When monoclinic Zr2NbSi2 [C2/m] is calculated with r2SCAN, the average energy of a set of vacancies is 2.66 eV.
We ran r2SCAN on cubic Nb6PdAu [Pm-3] and found that its average energy of a set of vacancies is 2.23 eV.
We ran r2SCAN on cubic Ti3TaNi12 [Im-3m] and found that its average energy of a set of vacancies is 1.17 eV.
We ran PBEsol on CaCu2Be2Si [Cmmm] and found that its average energy of a set of vacancies is 1.43 eV.
When tetragonal HfPt5Be [P4/mmm] is calculated with r2SCAN, the average energy of a set of vacancies is 1.52 eV.
We ran r2SCAN on cubic LiSc3Zn4 [Im-3m] and found that its average energy of a set of vacancies is 1.77 eV.
We ran r2SCAN on orthorhombic Fe5Ga [Cmmm] and found that its average energy of a set of vacancies is 0.98 eV.
We ran r2SCAN on Hf2VSi2 [P4/mbm] and found that its average energy of a set of vacancies is 2.69 eV.